When Cs2Cu2ZrTe4 in C222 (-1.5% biaxial strain in the (001) plane) is calculated with PET-OMat-S (machine-learned potential), the energy relative to the unstrained cell is 2.165 meV/atom and the mean in-plane stress, positive in tension is -0.681 GPa. When scheelite-type CaMoO4 in I41/a (shear strain of +2.25% between the [110] and [001] directions) is calculated with WC, the energy relative to the unstrained cell is 0.709 meV/atom and the shear stress is 0.797 GPa. We ran Stillinger-Weber (force field) on orthorhombic Cd5S3Te2 in Imm2 ((010) in-plane biaxial strain of +0.75%) and found that its energy relative to the unstrained cell is 0.977 meV/atom and its mean in-plane stress, positive in tension is 0.736 GPa. When rhombohedral AsGaIn3Sb3 in R3m ((10-10) in-plane biaxial strain of -0.8%) is calculated with PET-OMat-S (machine-learned potential), the energy relative to the unstrained cell is 1.040 meV/atom and the mean in-plane stress, positive in tension is -0.617 GPa. When MnFe4Al3 in P4/mmm (-2% uniaxial strain along [001]) is calculated with DFT (LDA) (remark: doubtful), the energy relative to the unstrained cell is 3.185 meV/atom and the uniaxial stress, positive in tension is -4.853 GPa. We ran PET-OMat-S+D3(BJ) (machine-learned potential) on tetragonal C4CoHgN4Se4 in I-4 ((001) in-plane biaxial strain of -1.6%) (remark: doubtful: it relaxed to a cell whose proportions differ from the given one's by over 8%) and found that its energy relative to the unstrained cell is 0.632 meV/atom and its mean in-plane stress, positive in tension is -0.335 GPa. We ran DFT-r2SCAN on tetragonal TaV8 in I4/mmm (+1.5% (001) biaxial strain, out-of-plane dimension fixed) (remark: doubtful) and found that its energy relative to the unstrained cell is 7.723 meV/atom. When rhombohedral MgTe7Zn6 in R3m (+2.25% (11-20) biaxial strain, out-of-plane dimension fixed) is calculated with PET-OMat-S (machine-learned potential), the energy relative to the unstrained cell is 8.593 meV/atom and the mean in-plane stress, positive in tension is 1.972 GPa. We ran HSE12s on Ca8Co in Fm-3m (-0.75% uniaxial strain along [110]) and found that its energy relative to the unstrained cell is 0.223 meV/atom and its uniaxial stress, positive in tension is -0.245 GPa. When monoclinic S4TiZr in P2/m ((100) in-plane biaxial strain of -3%) is calculated with MACE-MPA-0+D3(BJ) (machine-learned potential), the energy relative to the unstrained cell is 21.37 meV/atom and the mean in-plane stress, positive in tension is -5.673 GPa. When tetragonal KNbO3 ((110) in-plane biaxial strain of +1%) is calculated with DFT-r2SCAN, the energy relative to the unstrained cell is 1.692 meV/atom and the mean in-plane stress, positive in tension is 2.353 GPa. We ran DFT-PBEsol on hexagonal AlSr2Zn3 in P-6m2 ((11-20) in-plane biaxial strain of +2%) (remark: doubtful) and found that its energy relative to the unstrained cell is 4.673 meV/atom. When tetragonal SnTaTi2 in P42/mmc (+2% (001) biaxial strain, out-of-plane dimension fixed) is calculated with SevenNet-l3i5 (machine-learned potential), the energy relative to the unstrained cell is 13.43 meV/atom and the mean in-plane stress, positive in tension is 5.630 GPa. We ran DFT-PBEsol on RhBiSe in P213 (+3% biaxial strain in the (111) plane, other dimensions held) (remark: doubtful: two programs disagree under PBEsol) and found that its energy relative to the unstrained cell is 28.33 meV/atom. When tetragonal Fe3MnNi12 in P4/mmm (uniaxial [110] strain of -0.5%) is calculated with CHGNet 0.3.0 (machine-learned potential), the energy relative to the unstrained cell is 0.101 meV/atom and the uniaxial stress, positive in tension is -0.619 GPa. We ran EAM (force field) on trigonal CoNi9Pt2 in P-3m1 (+1% (0001) biaxial strain, out-of-plane dimension fixed) and found that its energy relative to the unstrained cell is 3.216 meV/atom and its mean in-plane stress, positive in tension is 4.461 GPa. When rhombohedral CeIr3 in R-3m (+1.6% strain along the [11-20] axis, no transverse cell relaxation) is calculated with PET-OMat-S (machine-learned potential), the energy relative to the unstrained cell is 4.261 meV/atom and the uniaxial stress, positive in tension is 4.651 GPa. When PdPtNi4B2 in Amm2 (-0.8% biaxial strain in the (001) plane) is calculated with PET-OMat-S (machine-learned potential), the energy relative to the unstrained cell is 0.920 meV/atom and the mean in-plane stress, positive in tension is -1.692 GPa. We ran DFT-r2SCAN on orthorhombic Se3Sn4Te in Cmmm ((010) in-plane biaxial strain of +2.4%) and found that its energy relative to the unstrained cell is 12.70 meV/atom and its mean in-plane stress, positive in tension is 2.840 GPa. We ran SevenNet-l3i5+D3(BJ) (machine-learned potential) on tetragonal AsIn2Sb in P-4m2 (uniaxial [110] strain of -1%) and found that its energy relative to the unstrained cell is 0.311 meV/atom and its uniaxial stress, positive in tension is -0.309 GPa. We ran MACE-MPA-0 (machine-learned potential) on Ni8Al2P in Immm (-1.2% uniaxial strain along [100]) and found that its energy relative to the unstrained cell is 1.296 meV/atom and its uniaxial stress, positive in tension is -2.972 GPa. When orthorhombic Al2Ru in Fddd (uniaxial [010] strain of +3.6%) is calculated with AM05, the energy relative to the unstrained cell is 15.78 meV/atom and the uniaxial stress, positive in tension is 9.842 GPa. When tetragonal Br2O6Sb4Sr in I4/mmm (+1.5% (001) biaxial strain, out-of-plane dimension fixed) is calculated with rVV10, the energy relative to the unstrained cell is 5.039 meV/atom and the mean in-plane stress, positive in tension is 2.792 GPa. We ran rev-vdW-DF2 on monoclinic Hf2Se6Sn in C2/m (shear strain of +3.6% between the [010] and [100] directions) and found that its energy relative to the unstrained cell is 2.066 meV/atom and its shear stress is 0.700 GPa.